Simulation summary

With DFT-LDA, we obtain for a neutral Mo vacancy (4-fold site) in Mo3VS4Te4 in Imm2, No. 44 (periodic cell with 24 atoms) a density of states within about 0.4 eV of the Fermi level of 0.410 states/eV per atom. With r2SCAN meta-GGA, we obtain for a neutral Al interstitial in CaAl2Si2 in P6_3/mmc, No. 194 (periodic cell with 30 atoms) a density of states within about 0.4 eV of the Fermi level of 0.191 states/eV per atom. With HSE06 hybrid DFT, we obtain for Zr substituting for V in VRh in P4/mmm (1 in 16) a density of states within about 0.4 eV of the Fermi level of 0.738 states/eV per atom. Calculations on a neutral Si-on-Mo antisite defect (15-fold site) in Mo9NiSi6 in C2, No. 5 (periodic cell with 32 atoms) with r2SCAN meta-GGA yield a density of states within about 0.4 eV of the Fermi level of 0.576 states/eV per atom. Calculations on Ni-site Cu in BaNiGa2 in Cmcm, No. 63 (1-in-8 replacement) with r2SCAN+rVV10 yield a density of states within about 0.4 eV of the Fermi level of 0.527 states/eV per atom. Calculations on a neutral Hf vacancy (14-fold site) in Hf6BGe2 in P31m, No. 157 (periodic cell with 27 atoms) with HSE06 hybrid DFT yield a density of states within about 0.4 eV of the Fermi level of 0.506 states/eV per atom. With GGA-PBEsol, we obtain for As substituting for S in MnNi3S4 in P-43m (1 in 16) a density of states within about 0.4 eV of the Fermi level of 0.608 states/eV per atom. With HSE06 hybrid DFT, we obtain for a neutral Ru-on-Al antisite defect in Ti3Ru4Al in Pmmm, No. 47 (periodic cell with 32 atoms) (remark: doubtful: the average over energy may be far from the value at the Fermi level itself, and can even change the other way) a density of states within about 0.4 eV of the Fermi level of 0.278 states/eV per atom. Calculations on ZrTi2PdSi4 in Pm, No. 6 with WC yield a density of states within about 0.4 eV of the Fermi level of 0.477 states/eV per atom. With GGA-PBEsol, we obtain for vanadium-site Cr in V2PtSi2 in P4/mbm, No. 127 (1-in-12 replacement) a density of states within about 0.4 eV of the Fermi level of 0.766 states/eV per atom, a spin polarisation near the Fermi level of 5.56 %, a net spin moment of the cell of 2.39 μB and a largest spin moment on one atom of 1.718 μB. Calculations on W-site Zr (site 1 of 3) in TaNbW4Mo2 in P-4m2, No. 115 (doped with 25% zirconium) with HSE06 hybrid DFT yield a density of states within about 0.4 eV of the Fermi level of 0.630 states/eV per atom. Calculations on Zn-site Al in MgAuZn2 in I4/mmm, No. 139 (1-in-16 replacement) with HISS yield a density of states within about 0.4 eV of the Fermi level of 0.192 states/eV per atom. With BEEF-vdW, we obtain for a neutral Sn vacancy in CaIrSn in P31m, No. 157 (periodic cell with 27 atoms) a density of states within about 0.4 eV of the Fermi level of 0.473 states/eV per atom. With r2SCAN meta-GGA, we obtain for Ba3Cu2Si4 in C2/m, No. 12 a density of states within about 0.4 eV of the Fermi level of 0.508 states/eV per atom. Calculations on Co substituting for Zn (site 2 of 3) in Y2AgZn4Al3 in C222 (1 in 12) with r2SCAN meta-GGA yield a density of states within about 0.4 eV of the Fermi level of 0.451 states/eV per atom. With revTPSS, we obtain for Ge-site Sn (6-fold site) in LaOsGe3 in I4mm, No. 107 (doped with 16.7% tin) a density of states within about 0.4 eV of the Fermi level of 0.372 states/eV per atom.